DFT results

hybrid DFT (HSE06) predicts that Hf31WO64 (P-42m) has a theoretical band-gap energy of 3.2 eV.
DFT (r2SCAN) gives trigonal CuW2N3 (P-3m1, #164) a magnetic moment of 0.0 Bohr magnetons per atom.
DFT (r2SCAN) predicts that Mn4Rh3Pd2Hg3 (Pmmm) has a largest atomic magnetic moment of 4.01 μB, a magnetic polarization J of 0.00 T, an absolute value of the spin polarization at EF of 0.00 % and an energetic preference for ferromagnetism over the lowest-lying alternative ordering of -11 meV per magnetic atom.
r²SCAN+rVV10 predicts that the (011) surface plane of orthorhombic Rb2ZnSe2 (Ibam, #72) has a surface energy of 0.4 J/m^2.
r²SCAN+rVV10 gives orthorhombic Rb2Ba3GaTa3O13 (Cmcm, #63) a magnetic moment of 0.0 Bohr magnetons per atom.
DFT (r2SCAN) predicts that LaIr2Si2 (P4/nmm) has a modulus of elasticity in shear of 69 GPa and a modulus of elasticity in tension of 184 GPa.
r²SCAN+rVV10 predicts that orthorhombic La5Ge2Te2 (Cmce, #64) has a modulus of elasticity in shear of 26 GPa and a modulus of elasticity in tension of 67 GPa.
r²SCAN+rVV10 predicts that monoclinic Tl2HgCdInTa3O14 (C2/c, #15) has a modulus of elasticity in shear of 69 GPa and a modulus of elasticity in tension of 182 GPa.
DFT (r2SCAN) gives He in an interstitial position (He_i) in orthorhombic Y3HfN4 (Cmmm, #65) a He–host binding energy for a single guest atom of -2.61 eV, a change in cell volume induced by one extra helium atom of 4.2 Å³ and a M_tot(host cell + one He atom) − M_tot(host cell) of 0.00 μB.
DFT (r2SCAN) gives cubic CuGa5O8 (F-43m, #216) a bulk modulus B of 188 GPa.
an optimally tuned hybrid (PBE-based, with a spin-orbit correction) gives orthorhombic In2SiO5 (Pnnm, #58) an offset of the lowest direct gap above the band gap, calculated with the optimally tuned hybrid of 0.15 eV.
r²SCAN+U predicts that RhVO4 (P2/c) has a formation energy from the elements of -1.8 eV/atom.
DFT (r2SCAN) predicts that the (101) surface plane of tetragonal Li2PrBO4 (I-42m, #121) (remark: may be polar) has a surface energy of 1.5 J/m^2.
r²SCAN+rVV10 gives orthorhombic AlOCl (Pmmn, #59) a modulus of elasticity in shear of 38 GPa and a modulus of elasticity in tension of 93 GPa.
DFT (r2SCAN) gives triclinic Gd16Ga8O35 (P1, #1) (remark: the magnetic order is undecided) a largest atomic magnetic moment of 6.87 μB, a magnetic polarization J of 0.00 T and an energetic preference for ferromagnetism over the lowest-lying alternative ordering of -3 meV per magnetic atom.
DFT (PBEsol) predicts that rhombohedral Hf3C2As2 (R-3m, #166) has a calculated density of 11.30 g/cm³, a decomposition energy (negative if stable) of 137 meV per atom and a density of states at the Fermi level of 0.22 per eV per atom.
DFT (r2SCAN) gives rhombohedral Li6Ag3Ta15O44 (R-3, #148) a calculated density of 7.71 g/cm³, a decomposition energy (negative if stable) of 67 meV per atom and a cohesive energy of 6.55 eV/atom.
DFT (r2SCAN) gives tetragonal LuNi (I41/amd, #141) a magnetic moment of 0.0 Bohr magnetons per atom.
r²SCAN+U gives the (10-2) surface plane of triclinic Mn2Cr5SbO12 (P-1, #2) a surface energy of 1.3 J/m^2.
DFT (r2SCAN) gives a neutral vacancy on the O sublattice (VO) in monoclinic Ag2BeSiO4 (Pc, #7) a change in total cell magnetization due to one vacancy of 0.00 μB.
r²SCAN+rVV10 predicts that the (011) surface plane of monoclinic KLiAgSbSe2S2 (C2, #5) has a surface energy of 0.4 J/m^2.
r²SCAN+rVV10 gives hexagonal V2Al3C (P63/mmc, #194) a formation energy from the elements of -0.4 eV/atom.
r²SCAN+D4 gives the (0001) surface plane of trigonal Y2CF2 (P-3m1, #164) an ionization potential of 4.1 eV.
r²SCAN+rVV10 gives NiRhBi4 (P21/c) a volume of 24 Å^3/atom.